DFT results

r2SCAN+rVV10 run on aluminum and vanadium co-doped HfO2, monoclinic P21/c polymorph, 6.25% and 6.25% of cation sites respectively, zero pressure, one Hf28Al2V2O64 SQS finished: average Bader charge of O = -1.34 e
r2SCAN+rVV10 run on In-doped tetragonal (P42/nmc) ZrO2 with In on 6.25% of cation sites and compensating vacancies on 1.56% of O sites, 0% biaxial strain relative to the polar phase's (001) plane, lowest-energy orientation for this phase, one Zr30In2O63 SQS cell finished: average Bader charge of O = -1.34 e